1. orthorhombic Si₂N₂O (Cmc2₁), aluminum-on-silicon substitution complexed with a phosphorus-on-silicon substitution, most favourable atomic arrangement for each defect charge: HSEsol (remark: not checked against measurements) lowest principal elastic dipole moment at charge 0 (positive sign: defect expands the lattice) 0.2 eV, intermediate eigenvalue of the elastic dipole tensor in charge state 0 (positive for lattice expansion) 1.1 eV, largest principal value of the elastic dipole tensor in charge state 0 (positive for lattice expansion) 3.0 eV
2. cuprite (Cu₂O), sodium-on-copper substitution complexed with interstitial hydrogen, most favourable atomic arrangement for each defect charge: DD-r²SCAN (remark: the supercell may bias an open shell's anisotropy; not checked against measurements) lowest principal elastic dipole moment at charge 0 (positive sign: defect expands the lattice) 5.6 eV, intermediate eigenvalue of the elastic dipole tensor in charge state 0 (positive for lattice expansion) 7.1 eV, largest principal value of the elastic dipole tensor in charge state 0 (positive for lattice expansion) 8.7 eV